With BLYP, we obtain for a (110)-oriented NaMnSi2O6 surface (C2/c) (12.6 Å film) a maximum spin magnetic moment on a single atom of 3.610 μB.

Calculations on a (010)-oriented La3RuTe surface (C2/m) (6.5 Å film) with HSE06 yield a density of states within about 0.2 eV of the Fermi energy of 0.737 states/eV per atom.

Calculations on a neutral vacant Li site (next to 4 Li and 4 Tl) in Li3Tl (Fm-3m) (32-atom cell) with r²SCAN yield a density of states within about 0.4 eV of the Fermi energy of 0.371 states/eV per atom.

Calculations on the (10-11) surface of Ba2Ca7 (P-31m) (10.1 Å film) with r²SCAN yield a density of states within about 0.2 eV of the Fermi energy of 1.414 states/eV per atom.

Calculations on a (110)-oriented BaAg2SiSe2Te2 surface (Fmm2) (3.6 Å film) with r²SCAN yield an ionisation energy of 5.45 eV.

With HISS, we obtain for a (100)-oriented film of SrCu2As2 (about 11 Å thick (on the ordered crystal's own axes), with Pd for the outermost Cu) a work function Φ of 4.37 eV.

With HSE06, we obtain for Ag2In (Pnma) a density of states within about 0.4 eV of the Fermi energy of 0.246 states/eV per atom.

Calculations on Ga substituting for Si (site 2 of 5) in GeSi5 (P-6m2) (1 in 40) with HSE06 (remark: doubtful) yield a calculated maximum gap around the Fermi energy of 0.585 eV, a total spin magnetic moment of the cell of 0.000 μB and a maximum spin magnetic moment on a single atom of 0.000 μB.

With PET-OMat-S (machine-learned potential), we obtain for RhAu2Zn3 (P4/mmm) (remark: without LO-TO splitting) a top zone-centre optical mode of 191 cm⁻¹.

Calculations on Hf3ZrO8 (I-42m) with rSCAN yield a calculated maximum gap around the Fermi energy of 4.996 eV and a calculated E_gap (HOMO-LUMO) of 4.996 eV.

Calculations on SrAuAl6 (P4/mmm) with r2SCAN-L yield a cell volume per atom of 20.3 Å³/atom.

Calculations on a (110)-oriented Ta5Ru surface (P4/mmm) (9.1 Å film) with PBEsol yield a calculated band-gap energy of 0.00 eV.

With HSE06, we obtain for a neutral vacant Se site in Cd4SSeTe2 (P-4m2) (32-atom cell) a calculated maximum gap around the Fermi energy of 1.580 eV and a calculated E_gap (HOMO-LUMO) of 1.580 eV.

Calculations on famatinite-type InGa3N4 with HSE06 (remark: doubtful) yield a ΔE_f of -0.36 eV per atom.

Calculations on a (010)-oriented Au2GaTe3 surface (Cc) (13.1 Å film) with r²SCAN yield a density of states within about 0.2 eV of the Fermi energy of 0.498 states/eV per atom.

Calculations on a neutral vacant N site (site 2 of 4) in Hf4NbCN4 (R3m) (30-atom cell) with r²SCAN yield an average nearest-neighbor outward relaxation at the defect site of 0.017 angstrom and a maximum host-atom displacement of 0.042 angstrom.

Calculations on a (100)-oriented LaPtInGa2 surface (P4/nmm) (6.6 Å film) with r²SCAN yield a work function Φ of 4.03 eV.

With HSE06, we obtain for the (11-20) surface of GaAl3P2As2 (P3m1) (3.9 Å film) an ionisation energy of 6.25 eV.

Calculations on Na2YScSe4 (P2/m) with PET-OMAD-S (machine-learned potential) yield a ΔE_f of -1.65 eV per atom.

Calculations on a (11-20)-oriented LiCaGaF6 surface (P312) (10.2 Å film) with sX-LDA yield an EA of 3.11 eV.

With HSE06, we obtain for a (100)-oriented Co3Pt3Ni2 surface (Immm) (7.3 Å film) a magnetic moment of 1.14 Bohr magnetons per atom.

With r²SCAN, we obtain for a (110)-oriented CsNaMgO2 surface (C2/c) (10.0 Å film) an ionisation energy of 2.58 eV.

Calculations on a Si dopant on an Al site (site 1 of 2) in Al2B4N5As (Cm) (1 in 8) with r²SCAN yield a unit cell dimension a of 15.01 angstrom, a b of 2.880 angstrom, a unit-cell parameter c of 4.999 angstrom, an average distance from the dopant site to its 4 nearest neighbors of 1.747 angstrom and a relative variation of the volume per atom of -0.457 %.

Calculations on PdAu14In (Amm2) with r²SCAN yield a unit cell dimension a of 9.610 angstrom, a b of 5.773 angstrom and a unit-cell parameter c of 10.12 angstrom.